With DFT-r2SCAN, we obtain for ZrTa2Al4 (I4/mmm) an a of 6.720 Å, a lattice parameter c of 5.399 Å, a ρ of 7.642 g/cm3, a mean nearest-neighbour distance of 2.683 Å and a shortest interatomic distance of 2.622 Å.
Calculations on Fe substituting for In in InSiTe3 (P-31m) (1 in 6) with r2SCAN+rVV10 yield an a of 7.047 Å, a lattice parameter c of 7.207 Å, an average distance from the dopant site to its 6 nearest neighbors of 2.854 Å and a ΔV_atom/V_atom of -1.206 %.
With r2SCAN+D3(BJ), we obtain for In₃GaSe₄ (#8) an a of 6.842 Å, a b lattice parameter of 3.953 Å, a lattice parameter c of 16.86 Å, a ρ of 5.366 g/cm3, a mean nearest-neighbour distance of 2.599 Å and an avg. distance from Se to its 3 NNs of 2.601 Å.
Calculations on Zn substituting for Al in Sc2AlN (P63/mmc) (1 in 8) with DFT-r2SCAN yield an a of 3.207 Å, a lattice parameter c of 14.47 Å, an average distance from the dopant site to its 12 nearest neighbors of 3.107 Å and a ΔV_atom/V_atom of -0.065 %.